[PET-OMat-S (machine-learned potential)] CaScNi₂Al₄ in Amm2, Na replacing Ca (NaCa), 1 in 4: substitution energy = 1.21 eV
[SevenNet-l3i5+D3(BJ) (machine-learned potential)] In₄GaN₅ in I4̄, C replacing N (CN) (next to 4 In), 1 in 15: substitution energy = 2.58 eV
[PET-MAD-S 1.6 (machine-learned potential)] Pd7AlGe2 in I4/mmm, (100) surface, 4.0 Å film: surface energy per unit area = 1.45 J/m²
[hybrid DFT (HSE06)] Li₂CeN₂ in P3̄m1, (101̄1) facet, 8.0 Å film: calculated direct gap Eg,dir = 2.757 eV